Calculated properties

At the DD-r2SCAN level, a Li-for-Zn substitution paired with a N-for-O substitution in InGaZnO4 (P2/m, monoclinic) (cation-ordered supercell, global-minimum configuration found per charge state) (remark: the supercell may bias an open shell's anisotropy; not checked against measurements) shows a lowest principal elastic dipole moment at charge -1 and EF = Ev (positive sign: defect expands the lattice) of -2.9 eV, an intermediate principal double-force moment of the defect (elastic dipole, positive = expansive), charge -1, Fermi level at the top of the valence band of 0.0 eV and a largest principal value of the elastic dipole tensor in charge state -1 with the Fermi level at the VBM (positive for lattice expansion) of 1.8 eV.